Calculated properties

PBEsol on r2SCAN+rVV10 geometries run on substrate-free Hf0.5Zr0.5O2 film with a thickness of 6 cation layers, cut parallel to the (001) plane of the polar Pca21 crystal, polarization parallel to c, Hf and Zr on alternate planes, 1×2 cell, 2 × (OH⁻ added at the polarization's positive face, H⁺ added at its negative face), 2 Dy substituting Hf and 1 O vacancy per 53 Å² cell, dopants in the outermost cation layer at the polarization's negative face (remark: the same calculation in r2SCAN+rVV10 missed its lab check; includes a lasting rearrangement of the host; includes the doped film's leaving its phase with the dopants in the middle; includes a move of the O vacancy to the surface with the dopants in the middle) finished: E_seg of Dy from mid-film, negative = favorable = 0.009 eV per Dy